compound & symmetry & theory & remark & ratio of bulk to shear moduli (K/G) & speed of sound (longitudinal) [km/s] & S-wave velocity V$_{S}$ [km/s] & average acoustic velocity [km/s] & θ$_{Debye}$ [K] & theoretical minimum κ$_{L}$ [W m-1 K-1] \\
\hline
monoclinic Cu$_{5}$Au$_{4}$Zn & C2/m, No. 12 & r2SCAN meta-GGA & metallic, and in good metals electrons carry most of the heat & 4.25 & 3.84 & 1.63 & 1.84 & 226 & 0.67 \\
orthorhombic Cr$_{4}$As$_{3}$P & Pmm2, No. 25 & r2SCAN meta-GGA & metallic, and in good metals electrons carry most of the heat & 1.71 & 5.63 & 3.23 & 3.59 & 422 & 1.1 \\